First-principles data

ScAlGe(100) (#63), t_film = 3.9 Å by PBEsol => work function 3.85 eV
Mg3Ga2Al, (010) film, about 7 Å thick ({001} on the underlying tetragonal axes), with In for the outermost Mg by r2SCAN-L => work function 4.13 eV
CaYCu₂Ga₄(010) (#38), t_film = 10.6 Å by HSE06 => work function 3.89 eV
Ta₂NbGe₂(100) (#127), t_film = 6.8 Å by r2SCAN => work function 4.48 eV
MnPt2Cu6 (C2/m), (100) surface, 10.5 Å film by HSEsol (remark: not the ground state) => work function 4.20 eV
Zr₂Ti₃N₅(010) (#71), t_film = 6.6 Å by HISS => work function 2.38 eV
Ca₂LaZn₂Ga₂(112̄0) (#166), t_film = 11.1 Å by HSE06 (remark: doubtful: the cells may differ in a second way, such as a distortion that only some of them made, so their differences needn't come from the stated change) => work function 3.40 eV
Li₃In₂(101̄1) (#166), t_film = 7.8 Å by PBEsol => work function 3.24 eV
Fe₃Co₂Pt(101̄0) (#164), t_film = 14.0 Å by r2SCAN => work function 4.04 eV
Ca₅Ga(110) (#123), t_film = 5.3 Å by vdW-DF3-opt2 => work function 3.00 eV
CaPb(110) (#123), t_film = 15.1 Å by HSE06 => work function 2.98 eV
Ca₈PtIn₂(001) (#12), t_film = 20.2 Å by r2SCAN+SOC => work function 2.94 eV